Within GGA-PBEsol, orthorhombic AlMn2YC in Cmcm, No. 63 is found to have a V/N of 13.9 Å3/atom.
Within r²SCAN, tetragonal Ni2Co3Fe5 in P4/mmm, No. 123 is found to have a net magnetization of 2.21 μB per atom.